Simulation summary

crystal	space group	case	functional	calculated band gap Eg [eV]
NiSbSe4	C2/m, #12	pressure: 1 GPa	HSE	0.0